{"formula": "clean (101) facet of anatase-phase TiO2", "case": "ordered monolayer of the sulfonic acid C4H10O3S (R-SO3H → RSO3* + H*, R = butyl, H* on a surface anion), 3.45 molecules/nm², 2 per cell", "xc": "BEEF-vdW on rev-vdW-DF2 geometries", "remark": "this kind of calculation missed its lab check; such changes were mostly too negative", "coating-induced vacuum level shift without band bending [eV]": -0.90}
{"formula": "clean W(110) single-crystal surface", "case": "ordered monolayer of the phosphonic acid C11H25O3P (R-PO(OH)2 → RPO3H* + ½ H2, R = undecyl), 4.72 molecules/nm², 1 per cell", "xc": "rev-vdW-DF2", "remark": "this kind of calculation missed its lab check; such changes were mostly too negative", "ΔΦ [eV]": -3.08}
{"formula": "Si(100)-(2×1), with one H on each dimer atom", "case": "ordered monolayer of the alkene C8H8 (Si-H* + R-CH=CH2 → Si-CH2CH2R*, R = phenyl), 3.38 molecules per nm², 2 per cell", "xc": "BEEF-vdW on rev-vdW-DF2 geometries", "remark": "this kind of calculation missed its lab check; such changes were mostly too negative", "coating-induced vacuum level shift without band bending [eV]": -0.47}
{"formula": "unmodified HfO2(001) in the monoclinic phase", "case": "ordered monolayer of the carboxylic acid C19H38O2 (R-COOH → RCOO* + H*, R = octadecyl, H* on a surface anion), 3.79 molecules/nm², 1 per cell", "xc": "BEEF-vdW on rev-vdW-DF2 geometries", "remark": "this kind of calculation missed its lab check; such changes were mostly too negative; includes a rearrangement of the surface", "coating-induced vacuum level shift without band bending [eV]": -1.73}
{"formula": "clean TiN(100) surface", "case": "ordered monolayer of the phosphonic acid C6H7O3P (R-PO(OH)2 → RPO3* + H2, R = phenyl), 3.2 molecules/nm², 2 per cell", "xc": "rev-vdW-DF2", "remark": "this kind of calculation missed its lab check; such changes were mostly too negative", "ΔΦ [eV]": 0.57}
{"formula": "unmodified WO3(001) in the monoclinic phase", "case": "ordered monolayer of the sulfonic acid C6H6O3S (R-SO3H → RSO3* + H*, R = phenyl, H* on a surface anion), 3.69 molecules/nm², 2 per cell", "xc": "r2SCAN+rVV10 on rev-vdW-DF2 geometries", "remark": "this kind of calculation missed its lab check; such changes were mostly too negative; protons moved, so the layer isn't quite the equation's product", "coating-induced vacuum level shift without band bending [eV]": -2.61}
{"formula": "clean Cu2O(111) surface", "case": "ordered monolayer of the sulfonic acid C6H6O3S (R-SO3H → RSO3* + H*, R = phenyl, H* on a surface anion), 4.84 molecules/nm², 3 per cell", "xc": "optB88-vdW on rev-vdW-DF2 geometries", "remark": "this kind of calculation missed its lab check; such changes were mostly too negative; a non-stoichiometric surface may be more stable; not every molecule is bonded to the surface; protons moved, so the layer isn't quite the equation's product; includes a rearrangement of the surface", "coating-induced vacuum level shift without band bending [eV]": -2.11}
{"formula": "clean Cu(100) single-crystal surface", "case": "ordered monolayer of the thiol C4H10S (R-SH → RS* + ½ H2, R = butyl), 4.51 molecules/nm², 2 per cell", "xc": "rev-vdW-DF2", "remark": "this kind of calculation missed its lab check; without the metal adatoms that real thiolates bind; such changes were mostly too negative", "ΔΦ [eV]": -1.40}